CoFe3Ni4 intermetallic in P4/mmm, no. 123, +1.5% shear strain between [100] and [001]
functional: PBEsol
magnetic moment: 1.47 μB/atom